substitutional N at the O site in a-InGaZnO with In:Ga:Zn = 4:1:1, O position, pre-defect bond distances (Å): 2.00 (Ga), 2.07 (Zn), 2.27 (In), 2.30 (In) / HSE06 (remark: a learned potential made the glass; not checked against measurements, and a related check on crystals missed; a single hole may be bound too weakly; one site in one model; includes a lasting rearrangement of the glass) / (1+/0) charge transition level below the CBM -0.11 eV / (0/1-) charge transition level below the CBM 0.53 eV / (1+/0) charge transition level above the VBM 2.47 eV / (0/1-) charge transition level above the VBM 1.83 eV
bare TiN(100) surface, reaction GaMe3 → C3H8Ga* + H* (by C-H scission, with the H going to the surface's N; GaMe3 = trimethylgallium), 1.16 nm² supercell / r2SCAN+rVV10 / d_TS(H–N) of the bond formed in the reaction 1.19 Å / C–H separation at the saddle point for the bond that breaks 1.64 Å / lower bound on the magnitude of the imaginary vibrational frequency at the transition state 843 cm-1
amorphous In-Ga-Zn-O (In:Ga:Zn = 5:1:6), O atom (bonded to 2 In and 1 Zn; 3.00 Å from the defect) at interstitial H (charge +1; as a hydroxyl; nearest metals Zn at 2.6 Å, In at 2.7 Å, In at 2.7 Å, In at 2.9 Å and Zn at 2.9 Å) / r2SCAN (remark: such values missed their lab check; a learned potential made the glass) / ¹⁷O C_Q 4.05 MHz / quadrupolar asymmetry parameter η_Q 0.73
scission of a ring bond in cyclo[C(CHC)CCHCHCH]*, yielding CCHCHCHCCHC*, on Rh(211) / harmonic transition-state theory on RPBE//rev-vdW-DF2 / log₁₀ of the forward rate constant k_f (s⁻¹) at 200 °C 3.5 / log₁₀ of the forward rate constant k_f (s⁻¹) at 300 °C 5.2 / log₁₀ of the forward rate constant k_f (s⁻¹) at 400 °C 6.4 / log10 k_r (s⁻¹) for the reverse reaction at 300 °C 2.4
diamond cubic Si (Fd-3m), Tl on Si's site, charge -1, no free-carrier scattering, 1e20 defects/cm³ / HSE06 (partly with r2SCAN force constants) + T-matrix and Boltzmann transport (remark: the same calculation in r2SCAN missed its lab check on dopants that give free carriers) / average phonon-defect scattering rate at 1 THz due to the mass difference only 1.4 ns⁻¹ / average phonon-defect scattering rate at 1.5 THz due to the mass difference only 14 ns⁻¹ / average phonon-defect scattering rate at 2 THz due to the mass difference only 180 ns⁻¹ / average phonon-defect scattering rate at 3 THz due to the mass difference only 140 ns⁻¹ / average phonon-defect scattering rate at 4 THz due to the mass difference only 75 ns⁻¹ / average phonon-defect scattering rate at 6 THz due to the mass difference only 74 ns⁻¹
decomposition of adsorbed cyclo[C(CC)CCHCHCHCH] to adsorbed cyclo[CCCHCHCHCH] and adsorbed C2 on Mo(111) / harmonic transition-state theory on RPBE//rev-vdW-DF2 / log₁₀ of the forward rate constant k_f (s⁻¹) at 200 °C 5.4 / log₁₀ of the forward rate constant k_f (s⁻¹) at 300 °C 6.7 / log₁₀ of the forward rate constant k_f (s⁻¹) at 400 °C 7.7 / log₁₀(k_−1/s⁻¹), reverse step, per site with θ = 1 for each reacting adsorbate, T = 300 °C 1.9
the gas-phase dissociation Sc(vinyl)Cl2⁻ (rearranged) → ScCl2⁻ + C2H3 / ωB97M-V//ωB97X-D3(BJ) (remark: not checked against measurements) / dissociation energy (T = 0 K) 3.22 eV
anatase phase of TiO₂, (001) film strained 50% of the way to the lattice of SrVO3, space group I41/amd, the ideal anatase cell's axes a ≤ b / r2SCAN+rVV10 (remark: this method missed its lab check; r2SCAN+rVV10 missed a lab check of how strain shifts anatase's soft mode) / soft-mode wavenumber along a 226 cm-1 / soft-mode frequency along the b axis 226 cm-1 / frequency of the soft mode polarized along c 344 cm-1 / Δε_soft/ε_ion along a 0.87 / fraction of the b-axis ionic permittivity due to the soft mode 0.87 / Δε_soft/ε_ion along c 1
aqueous half-reaction [Fe(NH3)(H2O)5]³⁺ + e⁻ ⇌ [Fe(NH3)(H2O)5]²⁺ / r2SCAN-D4/SMD//B3LYP-D4 with 12 explicit outer waters (remark: the method's mean absolute error on like measurements is 0.30 V) / standard-state reduction potential referenced to SHE 0.39 V
α-quartz SiO₂(0001) surface with 9.7 geminal OH groups per nm², etch step (*O)Si(OH)3 + H2O(g) → *OH + Si(OH)4(g) (H2O breaking the last Si-O back bond; once the site has reacted with 1 H2O), 1.44 nm² surface cell / HSE06-D3(BJ)//r2SCAN+rVV10 with a ωB97M-V cluster correction (remark: r2SCAN+rVV10 missed its lab check on barriers; a better way to the gas may need less; a higher saddle may lie on the way) / overall activation barrier including desorption (largest uphill energy difference from any state to a later one) 1.75 eV
substitutional N at the O site in a-InGaZnO with In:Ga:Zn = 3:2:1, at an O site originally bonded to Ga at 1.88 Å, Zn at 2.15 Å, In at 2.17 Å, Ga at 2.25 Å / HSE06 (remark: a learned potential made the glass; not checked against measurements, and a related check on crystals missed; one site in one model) / (1+/1-) charge transition level above the VBM 1.26 eV
isolated neutral Si–Cl atom pair, state: lowest found, ratio: interaction energy / unscreened nuclear repulsion energy / scalar-relativistic r2SCAN (remark: not checked against measurements) / screening function of the repulsive pair potential at 0.4 Å 0.134 / screening function of the repulsive pair potential at 0.45 Å 0.110 / screening function of the repulsive pair potential at 0.5 Å 0.0900 / screening function of the repulsive pair potential at 0.6 Å 0.0627 / screening function of the repulsive pair potential at 0.7 Å 0.0458 / screening function of the repulsive pair potential at 0.8 Å 0.0348
hydroxylated monoclinic HfO2(-111), with 2.3 terminal OH and 2.3 bridging OH per nm², C atom (bonded to 3 H and C) of intact adsorbed BuNH2, coverage 0.76 per nm² / HSE06 ΔSCF on r2SCAN+rVV10 geometries (remark: not checked against measurements) / core-level C 1s binding-energy shift (relative to C bonded to 3 H and C in gaseous BuNH2) -0.41 eV
MoOCl₄ adsorbed on tetragonal MoSi₂(110) with mixed Mo/Si termination / detailed balance with unit sticking on RPBE//rev-vdW-DF2 (remark: the same calculation in rev-vdW-DF2 missed its lab check on binding energies) / lg(k_des/s⁻¹) at T = 200 °C -13.8 / lg(k_des/s⁻¹) at T = 300 °C -8.4 / lg(k_des/s⁻¹) at T = 400 °C -4.5
pristine Ir(111), F atom (bonded to C; one of 6 alike) of intact adsorbed hexafluorobutadiene, adsorbate coverage of 0.98 per nm² / r2SCAN on r2SCAN+rVV10 geometries / Bader atomic charge q(F) in the electronic ground state -0.66 e / Bader atomic charge q(F) in the core-hole final state, hole charge counted 0.03 e / increase in the adsorbate's Bader electron population with the core hole (an overestimate of the charge transfer) 0.71 / highest minus lowest initial-state F 1s core-level shift (CLS) among like atoms 0.52 eV
ZrSi2 (Cmcm), 0.2 at.% excess Si / r2SCAN + dilute-defect thermodynamics (remark: this method missed its lab check on diffusion in compounds; a lower path may exist) / total effective barrier to diffusion via V_Zr in the a direction at 300 °C, formation and migration included 5.01 eV / effective activation energy for diffusion along a via the Si antisite-vacancy pair at 300 °C (formation + migration) 2.90 eV / effective activation energy for diffusion along a via the Zr antisite-vacancy pair at 300 °C (formation + migration) 8.85 eV / effective activation energy for divacancy-mediated diffusion along the a axis at 300 °C (formation + migration) 4.18 eV / apparent activation energy of a-axis diffusion by the Zr interstitial mechanism at 300 °C, including defect formation and migration 8.03 eV